Simulation summary

[LAK on r2SCAN geometries] amorphous form of InGaZnO4, Zn atom (bonded to 3 O; to 5 O without the defect; 2.45 Å from the defect) at an O vacancy (charge +2; the missing O was bonded to 1 In and 3 Zn; nearest metals Zn at 2.2 Å, In at 2.2 Å, Zn at 2.4 Å, Zn at 2.5 Å and Zn at 3.3 Å) (remark: such values missed their lab check; a learned potential made the glass): electric quadrupole interaction constant C_Q(⁶⁷Zn) = 52.8 MHz